First-principles data

Compound  System  Method  Vacuum work function [eV]
MoReS4  sheet  GGA-PBE  4.49
WNbTe4  sheet, +1% biaxial strain in its plane  GGA-PBE  4.85